SnGeS2 (Pmn21, orthorhombic); LDA (VWN) (remark: doubtful); mean electron mass 0.26 m_e
vacancy-ordered double perovskite SnCs2Cl6, -2% biaxial strain in the (110) plane; GGA-PBE; mean electron mass 0.66 m_e
TiZr2GeO8 (Cm, monoclinic), -3.6% biaxial strain in the (010) plane, other dimensions held; GGA-PBEsol (remark: doubtful); mean electron mass 3.86 m_e
Sn2AsBr (Pmn21, orthorhombic), +1% biaxial strain in the (010) plane; rev-vdW-DF2 (remark: doubtful); mean electron mass 0.21 m_e
In2SiGeO7 (Cm, monoclinic), +0.8% uniaxial strain along [001]; GGA-PBE; mean electron mass 0.30 m_e
BaCaPI (Pmm2); r²SCAN; mean electron mass 0.40 m_e
GeF2 (Pnma, orthorhombic); PBE+D3(BJ); mean electron mass 1.02 m_e
ZrSi2N4 (Pm, monoclinic); GFN1-xTB (tight binding) (remark: doubtful); mean electron mass 3.00 m_e
Al7N2P3As2 (Cm, monoclinic); GGA-PBEsol (remark: doubtful); mean electron mass 0.31 m_e
Nb2TaLi3O9 (Cm, monoclinic); GGA-PBEsol; mean electron mass 0.78 m_e
Al4SbAs2P (P-42m); DFT-LDA; mean electron mass 0.20 m_e
SnTiPb2O6 (P4mm, tetragonal); GGA-PBEsol; mean electron mass 0.77 m_e
AlSb, +2% biaxial strain in the (001) plane; PW91 (remark: doubtful: the result may have an error that comes from the set-up or the analysis); mean electron mass 0.32 m_e; vs expt.: unstrained AlSb (F-43m): electron mass 0.3 m_e (optical)
In5P4As (R3m, rhombohedral), +4.5% shear strain between [0001] and [1-100]; GGA-PBEsol (remark: doubtful: the gap is so narrow that the bands may be inverted); mean electron mass 0.03 m_e
AlBaSiH (P3m1, trigonal), +0.5% biaxial strain in the (0001) plane; LDA (VWN); mean electron mass 0.28 m_e
GaIn3Se4 (P3m1, trigonal), -0.5% uniaxial strain along [0001]; PBE+D3; mean electron mass 0.07 m_e